Formula  Symmetry  System  Functional  Maximum dynamically screened moment of a d shell in the paramagnetic state [μ_B]  Largest instantaneous d-electron local moment [μ_B]
ZrMn2Ge2(100)  I4/mmm, No. 139  5.6 Å thick  PBEsol+DMFT  3.580  3.712